DFT results

AlCu2O3 [Pmmn] by r²SCAN+U+rVV10 => modulus of rigidity 53 GPa, Young's modulus 139 GPa
CaMg2 [Fd-3m] by DFT (PBEsol) => modulus of rigidity 20 GPa, Young's modulus 49 GPa; vs measured: CaMg2 (P63/mmc): shear modulus 21.3 GPa (Voigt average from measured stiffnesses)
BaOs4B4 [P42/n] by r2SCAN meta-GGA => modulus of rigidity 104 GPa, Young's modulus 273 GPa
BiScAlTe3 [R-3m] by r²SCAN+D4 => modulus of rigidity 13 GPa, Young's modulus 33 GPa
AgS3U [C2/m] by r2SCAN meta-GGA => modulus of rigidity 15 GPa, Young's modulus 38 GPa
Ba8Fe7GaO28Si4 [P1] by r²SCAN+U => modulus of rigidity 32 GPa, Young's modulus 84 GPa
OZn [P63mc] by r2SCAN meta-GGA => modulus of rigidity 42 GPa, Young's modulus 114 GPa; vs measured: OZn (hexagonal, P63mc): shear modulus 45 GPa (293 K, polycrystal average from single-crystal data); OZn (wurtzite, P63mc): Young's modulus 124 GPa
Bi(IO3)(SO4) [P21/c] by r2SCAN meta-GGA => modulus of rigidity 23 GPa, Young's modulus 59 GPa
Rb3Bi4O12 [Im-3m] by r2SCAN meta-GGA => modulus of rigidity 66 GPa, Young's modulus 160 GPa
As2Cr2Fe2O9 [Pbam] by r²SCAN+U => modulus of rigidity 51 GPa, Young's modulus 130 GPa
BaPRb [P63/mmc] by r²SCAN+rVV10 => modulus of rigidity 20 GPa, Young's modulus 50 GPa
F12K2Pb3Th [P-6] by r2SCAN meta-GGA => modulus of rigidity 22 GPa, Young's modulus 58 GPa
K2OS2Ti [P21/c] by r²SCAN+rVV10 => modulus of rigidity 12.7 GPa, Young's modulus 33 GPa
MgMnPd [P4/nmm] by r2SCAN meta-GGA => modulus of rigidity 39 GPa, Young's modulus 101 GPa
MgZr4N6 [C2/m] by r2SCAN meta-GGA => modulus of rigidity 115 GPa, Young's modulus 288 GPa
Bi7ITe10 [P3m1] by r²SCAN+rVV10 => modulus of rigidity 17 GPa, Young's modulus 41 GPa
famatinite Cu3SbS4 [I-42m] by r2SCAN meta-GGA => modulus of rigidity 30 GPa, Young's modulus 80 GPa
AlZn3 [P4/mmm] by r2SCAN meta-GGA => modulus of rigidity 21 GPa, Young's modulus 58 GPa
LiNi3B2 [P6222] by r2SCAN meta-GGA => modulus of rigidity 84 GPa, Young's modulus 221 GPa
B6GeNa [Imma] by r2SCAN meta-GGA => modulus of rigidity 144 GPa, Young's modulus 326 GPa
Cl2Cs4Se [Cmmm] by r²SCAN+rVV10 => modulus of rigidity 4 GPa, Young's modulus 9 GPa
CdTe2 [Pnnm] by r2SCAN meta-GGA => modulus of rigidity 11 GPa, Young's modulus 32 GPa
As2Te2W [R3m] by r²SCAN+D4 => modulus of rigidity 24 GPa, Young's modulus 59 GPa
monoclinic SiAs [C2/m] by r²SCAN+rVV10 => modulus of rigidity 23 GPa, Young's modulus 56 GPa
Cd4Nb [I4/mmm] by r2SCAN meta-GGA => modulus of rigidity 15 GPa, Young's modulus 41 GPa
β-O4SiSr2 by r2SCAN meta-GGA => modulus of rigidity 50 GPa, Young's modulus 127 GPa
NiSi3P4 [Pmn21] by r2SCAN meta-GGA => modulus of rigidity 72 GPa, Young's modulus 178 GPa
Mn3Rb2S4 [Ibam] by r²SCAN+rVV10 => modulus of rigidity 19 GPa, Young's modulus 47 GPa
As2Be5MgSe3 [Imm2] by r²SCAN+rVV10 => modulus of rigidity 44 GPa, Young's modulus 111 GPa
Cs2P2Pd [Cmcm] by r²SCAN+rVV10 => modulus of rigidity 12 GPa, Young's modulus 30 GPa
MgTi2N3 [Immm] by r2SCAN meta-GGA => modulus of rigidity 196 GPa, Young's modulus 465 GPa
Be7Cd2Te10Zn [Pmm2] by r²SCAN+rVV10 => modulus of rigidity 30 GPa, Young's modulus 77 GPa